{"compound": "Ba2 F2 Mn2 O1 Se2", "space_group": "I4/mmm", "system": "at 300 K", "method": "r2SCAN meta-GGA", "lattice thermal conductivity (a) [W/(m K)]": 2.7, "lattice thermal conductivity (b) [W/(m K)]": 2.7, "lattice thermal conductivity (c) [W/(m K)]": 1.5}
{"compound": "Cl2 Cs1 O3 Se1 Y1", "space_group": "P2₁/c", "method": "r2SCAN+rVV10", "rms displacement along one axis at 0 K (Cs) [Å]": 0.054, "rms displacement along one axis at 0 K (Y) [Å]": 0.040, "rms displacement along one axis at 0 K (Se) [Å]": 0.042, "rms displacement along one axis at 0 K (Cl) [Å]": 0.070, "rms displacement along one axis at 0 K (O) [Å]": 0.067}
{"compound": "Cl3 La2 N1", "space_group": "Ibam", "system": "n-type carriers", "method": "r2SCAN+SOC", "Seebeck coefficient at 600 K (doping 1e+18 per cm³) [μV/K]": -714, "Seebeck coefficient at 600 K (doping 1e+19 per cm³) [μV/K]": -516, "Seebeck coefficient at 600 K (doping 1e+20 per cm³) [μV/K]": -321, "Seebeck coefficient at 600 K (doping 1e+21 per cm³) [μV/K]": -140}
{"compound": "calcium ferrite-type SrSc₂O₄", "system": "at 600 K", "method": "r2SCAN meta-GGA", "frequency below which heat is carried (50%) [cm-1]": 88, "frequency below which heat is carried (90%) [cm-1]": 262}